At the r2SCAN+rVV10 level, atomic O adsorbed on fluorinated monoclinic HfO2(-111), with 18.3 F per nm² (coverage 0.76 per nm²) (remark: the surface is metastable, as it has a lower form; a bond of the surface opens) shows a q_ads (Bader, net) of -0.67 e, a change in vacuum level on adsorption of -0.20 eV and an absolute net spin population of the adsorbate from Hirshfeld analysis of 0.00 Bohr magnetons.

According to rev-vdW-DF2, RhCl(CO)₂ on the (111) surface of rhodium precovered with 11.9 hydrogen atoms per nm² (surface cell area 1.01 nm²) has a total net Bader charge summed over the adsorbate atoms of -0.27 e, a ΔΦ_ads of 0.19 eV and a highest harmonic vibrational frequency of the adsorbate of 2014 1/cm.

At the r2SCAN+rVV10 level, tetrakis(dimethylamido)hafnium(IV) on the bare (0001) face of ruthenium (0.99 intact molecules per nm²) shows a q_ads (Bader, net) of 0.01 e and a change in work function on adsorption (ΔΦ) of -1.93 eV.

According to rev-vdW-DF2, PF₂ adsorbed on the Al/Ni-terminated NiAl(110) surface has a total net Bader charge summed over the adsorbate atoms of -0.47 e, an adsorbate-induced work function change, one adsorbate per 0.94 nm² of 0.32 eV and a highest harmonic vibrational frequency of the adsorbate of 750 1/cm.

According to rev-vdW-DF2, SiH4 adsorbed on Mo(110) precovered with 2.7 N(CH3)2 per nm² (1.12 nm² cell) (remark: the layer rearranges into a higher form than its reference, and a lower one may exist; an adsorbed state may be short-lived; it may split as it lands) has a total net Bader charge summed over the adsorbate atoms of -0.75 e, a ΔΦ_ads of 0.03 eV and a highest harmonic vibrational frequency of the adsorbate of 2109 1/cm.

According to r2SCAN+rVV10, HCHO/W(110), clean surface (0.88 intact molecules per nm²) has a q_ads (Bader, net) of -1.09 e and a change in work function on adsorption (ΔΦ) of -0.28 eV.

According to rev-vdW-DF2, CH₃NCH₂CHN(CH₂)CH₃ adsorbed on the Co/Si-terminated CoSi(100) surface has a total net Bader charge summed over the adsorbate atoms of -1.25 e, an adsorbate-induced work function change, one adsorbate per 1.17 nm² of -1.18 eV and a highest harmonic vibrational frequency of the adsorbate of 3027 1/cm.

At the r2SCAN+rVV10 level, NMe3 adsorbed on amorphous SiO2 with 4.1 F per nm² (0.69 intact molecules per nm²) (remark: one small patch, and a learned potential made the glass; the surface is metastable, as it has a lower form) shows a q_ads (Bader, net) of 0.09 e and a change in vacuum level on adsorption of -1.15 eV.

At the rev-vdW-DF2 level, IrCl on the (111) surface of iridium precovered with 5.8 iodine atoms per nm² (surface cell area 1.03 nm²) shows a total net Bader charge summed over the adsorbate atoms of -0.34 e, a ΔΦ_ads of 0.57 eV and a highest harmonic vibrational frequency of the adsorbate of 289 1/cm.

At the r2SCAN+rVV10 level, trisilylamine adsorbed on Si(111), with one CH3 on each top Si atom (0.87 intact molecules per nm²) shows a q_ads (Bader, net) of 0.00 e and a change in vacuum level on adsorption of 0.05 eV.

At the r2SCAN+rVV10 level, HfCl₄ on clean CoSi₂(111) with a Si-Co-Si trilayer termination (0.91 intact molecules per nm²) (remark: at best metastable, as a reacted form is lower in r2SCAN+rVV10) shows a q_ads (Bader, net) of -0.36 e and a change in work function on adsorption (ΔΦ) of 0.12 eV.

According to r2SCAN+rVV10, atomic Cl adsorbed on bare rutile GeO2(110) (coverage 0.93 per nm²) has a q_ads (Bader, net) of -0.26 e, a change in vacuum level on adsorption of -0.10 eV and an absolute net spin population of the adsorbate from Hirshfeld analysis of 0.46 Bohr magnetons.

At the r2SCAN+rVV10 level, HNMe2 adsorbed on hydroxylated monoclinic ZrO2(-111), with 4.5 bridging OH per nm² (0.75 intact molecules per nm²) shows a q_ads (Bader, net) of 0.04 e and a change in vacuum level on adsorption of -0.36 eV.

According to rev-vdW-DF2, Ta(NH₂)(HI)I₃ on N-terminated ε-TaN(101̄1) (remark: some starts fell apart, so it may be short-lived) has a total net Bader charge summed over the adsorbate atoms of -0.45 e, an adsorbate-induced work function change, one adsorbate per 1.12 nm² of -0.46 eV and a highest harmonic vibrational frequency of the adsorbate of 3390 1/cm.

According to rev-vdW-DF2, SiN(CH₃)₂/C54-TiSi₂(131) (Si/Ti-terminated, axis convention a < b < c) has a total net Bader charge summed over the adsorbate atoms of -0.28 e, an adsorbate-induced work function change, one adsorbate per 1.11 nm² of -0.40 eV and a highest harmonic vibrational frequency of the adsorbate of 3014 1/cm.

At the r2SCAN+rVV10 level, MgCp2 adsorbed on bare RuAl(110) (1.00 intact molecules per nm²) (remark: partly dissociated, with a bond stretched by over 18%; at best metastable, as a reacted form is lower in r2SCAN+rVV10) shows a q_ads (Bader, net) of 0.23 e and a change in work function on adsorption (ΔΦ) of -1.03 eV.

At the r2SCAN+rVV10 level, BH3 adsorbed on Si0.5Ge0.5(100)-(2×1), with one H on each dimer atom (coverage 0.82 per nm², intact) (remark: one random arrangement of the alloy) shows a q_ads (Bader, net) of -0.04 e and a change in vacuum level on adsorption of 0.23 eV.

According to r2SCAN+rVV10, borazine adsorbed on bare Cu(111) (1.14 intact molecules per nm²) has a q_ads (Bader, net) of -0.12 e and a change in work function on adsorption (ΔΦ) of -1.15 eV.

According to r2SCAN+rVV10, TiN(111) with a full layer of O in place of the next N layer, with adsorbed NH₂ (1.08 intact molecules per nm²) (remark: an idealized termination; a bond of the surface opens) has a q_ads (Bader, net) of -0.44 e, a change in work function on adsorption (ΔΦ) of -1.07 eV and an absolute net spin population of the adsorbate from Hirshfeld analysis of 0.00 Bohr magnetons.

According to rev-vdW-DF2, Ta(CH₃)₂Cl adsorbed on the Si-terminated TaSi₂(101̄2) surface (remark: the surface itself rearranges) has a total net Bader charge summed over the adsorbate atoms of -0.06 e, an adsorbate-induced work function change, one adsorbate per 1.53 nm² of -0.20 eV and a highest harmonic vibrational frequency of the adsorbate of 3011 1/cm.

According to rev-vdW-DF2, PF2 adsorbed on Si-terminated hexagonal MoSi2(10-11) (remark: the surface itself rearranges) has a total net Bader charge summed over the adsorbate atoms of -0.55 e, an adsorbate-induced work function change, one adsorbate per 1.07 nm² of 0.04 eV and a highest harmonic vibrational frequency of the adsorbate of 772 1/cm.

According to rev-vdW-DF2, adsorbed Ru(CO) on the Ru/Si-terminated (110) surface of CsCl-type RuSi has a total net Bader charge summed over the adsorbate atoms of -0.66 e, an adsorbate-induced work function change, one adsorbate per 0.97 nm² of 0.14 eV and a highest harmonic vibrational frequency of the adsorbate of 1921 1/cm.

At the r2SCAN+rVV10 level, Ni(MeCp)2 adsorbed on hydroxylated α-Al2O3(0001), with 15.3 bridging OH per nm² (coverage 0.73 per nm², intact) shows a q_ads (Bader, net) of 0.00 e, a change in vacuum level on adsorption of 0.07 eV and an absolute net spin population of the adsorbate from Hirshfeld analysis of 2.00 Bohr magnetons.

According to r2SCAN+rVV10, SiH2(NHtBu)2 adsorbed on bare AlN(10-10) (coverage 0.59 per nm², intact) (remark: partly dissociated, with a bond stretched by over 18%) has a q_ads (Bader, net) of -0.15 e and a change in vacuum level on adsorption of -0.66 eV.